AuGaSeS (C2) by rVV10 => atomic volume 25.7 Å3/atom
CsScBiH (P3m1) by PBEsol => atomic volume 33.4 Å3/atom
Cd2HfSnO6 (R3), +1.5% biaxial strain parallel to (0001) by r2SCAN => strain component in the direction normal to (0001) -1.635 %
TaHfMo2P4 (Amm2) by r²SCAN+SOC => atomic volume 15.6 Å3/atom
Na4H4TeSSe2 (Cm) by r2SCAN => min. optical phonon freq. at Γ (imag. as negative) 46.56 1/cm, average electronic part of the relative permittivity 3.562, polarization-averaged long-wavelength refractive index 1.887
ordered Hf2CSi0.5Sn0.5 (P-6m2) by HSE06 (remark: doubtful: it includes the strain energy of another functional's geometry) => heat of formation -0.86 eV/atom
Lu2ZrIn (P4/mmm), keeping the Sc2ZrIn lattice by TM (remark: doubtful: the cell isn't fully relaxed) => electronic density of states near the Fermi level (within about 0.2 eV) 0.885 states/eV per atom, ⟨vF⟩ 3.229 10⁵ m/s
SrPd2SiAs (I4mm), keeping the SrPd2SiP lattice by r²SCAN+SOC => electronic density of states near the Fermi level (within about 0.2 eV) 0.408 states/eV per atom